DFT results

## amorphous SiO2 with 4.1 OH per nm², reaction O-H* + MoO2Cl2 → O-MoO2Cl* + HCl at a full inhibitor layer of aniline (bound by aniline + OH* → C6H6N* + H2O; 3.4 per nm²), 1.45 nm² cell, gas at 10 Pa
transition-state theory on optB88-vdW//r2SCAN+rVV10 results
remark: not checked against measurements; one patch of a glass that a learned potential made; the slab has a lower form; with estimated vibrations
log10 of the net rate per site in s⁻¹, ignoring competing reactions (250 °C): -11.4
log10 of the net rate per site in s⁻¹, ignoring competing reactions (400 °C): -8.9
log10 of the net rate per site in s⁻¹, ignoring competing reactions (550 °C): -7.3